Simulation summary

O vacancy with added F near the Al2SiO5/GaN(0001) interface, interface 2 between GaN (N face, (000-1)) and amorphous Al2SiO5, 1.1 Å into the Al2SiO5 | HSE06 (remark: one site in one model; a lower structure may be missing; not checked against measurements) | F dissociation energy to an interstitial site 2.7 Å into a-Al2SiO5, EF at the GaN VBM (positive if bound): 1.87 eV | EB for F relative to F_i 2.7 Å into a-Al2SiO5 (EF at GaN midgap, EB > 0 bound): 1.87 eV